compound	symmetry	case	theory	remark	result
H2FePO5	C2/c	N substituting for O (next to 2 H), 5% N	TASK	not the ground state	net spin moment of the cell 19 μB; largest spin moment on one atom 4.306 μB
Zr2ZnN(100) surface	Cmcm	t_film = 6.5 Å	PET-OMAD-S (machine-learned potential)	doubtful: the cells may differ in a second way, such as a distortion that only some of them made, so their differences needn't come from the stated change	surface energy 2.14 J/m2
LaYAuSi3	Fmmm	-	WC	-	density of states within about 0.4 eV of the Fermi level 0.351 states/eV per atom
CrMnPd6	P4/mmm	Co_Cr, 1 out of 4	PBEsol	-	density of states within about 0.4 eV of the Fermi level 1.181 states/eV per atom; spin polarisation near the Fermi level 20.62 %; net spin moment of the cell 28.64 μB; largest spin moment on one atom 3.929 μB
Hf4Rh3Zn	I4/mmm	(100) surface, 9.2 Å film	r2SCAN	-	density of states within about 0.2 eV of the Fermi level 0.581 states/eV per atom
NbSe2Cl2	P-1	Mo_Nb, 1 out of 6	r2SCAN+D3(BJ)	doubtful: the cells may differ in a second way, such as a distortion that only some of them made, so their differences needn't come from the stated change	mean distance from the doped site to its 9 nearest neighbours 2.674 Å
Ga3AlN2As2	Pm	V_N^{0} (next to 2 Al and 2 Ga), calculated in a cell of 32 atoms	HSE06	-	density of states within about 0.4 eV of the Fermi level 0.108 states/eV per atom
Ba4PbSeI2	P2/m	Cl substituting for I (site 1 of 2), 1 in 8	mBEEF	-	calculated gap between filled and empty levels 0.053 eV
barium hexafluoridorhodate(IV)	R-3m	O_F, x_O = 5.56%	AM05	-	density of states within about 0.4 eV of the Fermi level 0.544 states/eV per atom; spin polarisation near the Fermi level -37.47 %; net spin moment of the cell 3.999 μB; largest spin moment on one atom 0.914 μB
SiBiTe3	R-3	-	HSE06+D3	-	volume 33.7 Å³/atom
Fr4RbBr5	Immm	-	HISS	-	calculated smallest direct gap 5.458 eV
SrSnGeO5	C2/c	In_Ge, 1 out of 4	r2SCAN+rVV10	-	substitution energy 3.56 eV
InGa3Sb4	Pm-3m	-	LAK	-	density of states within about 0.4 eV of the Fermi level 0.521 states/eV per atom
In5PAs3Sb	Imm2	-	PBEsol	-	shear modulus (Hill average) 25.42 GPa; Young's modulus (Hill average) 65.98 GPa; Poisson's ratio (Hill average) 0.298; Vickers hardness (empirical estimate) 3.839 GPa; longitudinal speed of sound in a polycrystal 4.013 km/s; transverse speed of sound in a polycrystal 2.153 km/s
CaLa2Si2	P4/mbm	B_i^{0}, calculated in a cell of 30 atoms	LDA	-	density of states within about 0.4 eV of the Fermi level 0.524 states/eV per atom
platinum dialuminide	-	(311) thin film, ~7 Å thick, outermost Al replaced by In	PBEsol	-	mean distance to the nearest neighbour 2.509 Å; height between the outermost atoms 6.732 Å; distance from a replaced site to the nearest atom of the rest of the film 2.661 Å
SiSbSe3	-	Se_Si^{0} in a sheet, calculated in a cell of 30 atoms	LDA	-	calculated widest gap near the Fermi level 0.898 eV; calculated gap between filled and empty levels 0.898 eV
ScZr8	P6/mmm	-	r2SCAN	-	density of states within about 0.2 eV of the Fermi level 0.583 states/eV per atom
BaCuCrTe3	P21/m	-	MS-PBEl	-	largest spin moment on one atom 3.229 μB
Ir5Rh4(001) surface	Immm	t_film = 17.1 Å	PBEsol	-	work function 5.51 eV
ScMnAsO	P4/nmm	Sc_i^{0}, calculated in a cell of 32 atoms	PBEsol+DMFT	-	largest lasting moment of a d shell in the paramagnet 3.103 μB; largest instantaneous moment of a d shell 3.361 μB
FePtPd2Ni4	Pmmm	Au_Ni (next to 4 Ni, 4 Pd and 4 Pt), 1 out of 16	TM	-	density of states within about 0.4 eV of the Fermi level 1.021 states/eV per atom; spin polarisation near the Fermi level -49.29 %; net spin moment of the cell 26.33 μB; largest spin moment on one atom 3.054 μB
Ga4Al2P3Sb3	Pm	V_Sb^{0} (next to 1 Al and 3 Ga), calculated in a cell of 24 atoms	LDA	doubtful	net spin moment of the cell 0.237 μB; largest spin moment on one atom 0.030 μB
HfZr2TaN4	P-6m2	neutral Zr-on-Hf antisite, 32-atom cell	HSEsol	-	density of states within about 0.4 eV of the Fermi level 0.271 states/eV per atom